Calculated properties

[r²SCAN+rVV10] short-circuited Ru(0001)/wurtzite AlN(0001)/Ru(0001) capacitor, 8 cation planes thick, hcp Ru strained to fit the film, abrupt single-domain model, with 1/3 H added for each outermost cation at its top interface, polarized away from the top interface, at the interface that the polarization points away from (remark: not checked against measurements): areal density of contacts from the film's Al to the electrode's Ru = 12.0 per nm², shortest length of contacts from the film's Al to the electrode's Ru = 2.85 Å, mean length of contacts from the film's Al to the electrode's Ru = 2.86 Å